First-principles data

Calculations on Al-site Mg complexed with Al-site Mg (MgAl–MgAl) in AlN (charge 0, spin 1, about Cs symmetry, nucleus: Al with 4 N at 1.87 to 1.91 Å, 4.43 Å from the atom with the most spin, mean of 2 alike) with HSE06 (remark: the isotropic part lacks core polarization) yield an aluminum-27 A-tensor principal value closest to zero of -11.5 MHz, an intermediate-magnitude principal component of A(²⁷Al) of -13.0 MHz and a principal ²⁷Al hyperfine coupling of largest magnitude of -13.5 MHz.